Computed values

Calculations on the (010) surface of m-lanthanum orthoniobate (2 O termination above La) with DFT (r2SCAN) yield a surface energy of 0.7 J/m².
Calculations on C on N's site next to a vacancy of N in wurtzite AlN in P63mc with DFT (r2SCAN) (remark: at or just beyond a band edge in HSE06) yield a transition level above valence band (-2/-3) of 5.19 eV.
With r2SCAN with HSE06 band edges, we obtain for Gd on Ca's site in Ca3Ti2O7 in Cmc21 (site 4a at 0 0.25 0) (remark: further charges may be stable; Its formation energy is below zero at every Fermi level, so either the crystal takes up this defect in bulk, or a competing phase that would limit it isn't listed, or that is only the error of Gd's chemical potential) a unpaired electrons outside 4f shells (charge +1) of 0.00 and a unpaired electrons outside 4f shells (charge 0) of 1.
Calculations on Zr on Pr's site in CsPrS2 in R-3m with r2SCAN+rVV10 with HSE06 band edges (remark: further charges may be stable; 4f levels left out) yield a transition level above valence band (+1/0) of 2.67 eV and a transition level below conduction band (+1/0) of 0.34 eV.
Calculations on a Zn-on-Sn substitution (ZnSn) in rutile tin(IV) oxide in P42/mnm, tetragonal with hybrid DFT (HSE06) yield a zero phonon line (electron capture at charge -1) of 1.72 eV, a relaxation energy (electron capture at charge -1) of 0.61 eV, a mean phonon energy (electron capture at charge -1) of 66 meV, a lower bound on the Huang Rhys factor (electron capture at charge -1) of 9.3, a classical barrier to nonradiative capture (electron capture at charge -1) of 0.50 eV and an emission peak if radiative (electron capture at charge -1) of 1.11 eV.
Calculations on a N self-interstitial (N_i) in α-strontium carbodiimide in Pnma, orthorhombic with hybrid DFT (HSE06) yield a transition level above valence band (+1/0) of 2.05 eV, a transition level below conduction band (+1/0) of 2.79 eV, a transition level above valence band (0/-1) of 2.68 eV, a transition level below conduction band (0/-1) of 2.15 eV, a transition level above valence band (-1/-2) of 3.84 eV and a transition level below conduction band (-1/-2) of 1.00 eV.
Calculations on the (1-11) surface of C18H36La2O18S6 in P-1, triclinic (HO (out of CH3O2S) termination above 2 H, C, CH, O, HOS, CO, CH2OS (out of CH3O2S) and H, from the bulk band edges) with r2SCAN+rVV10 yield an ionization energy of 5.8 eV.
With hybrid DFT (HSE06), we obtain for the (001) surface of barium monouranate (BaUO4) in Pbcm, orthorhombic (a half-occupied layer of BaO termination above O, from the bulk band edges) an electron affinity of 1.4 eV.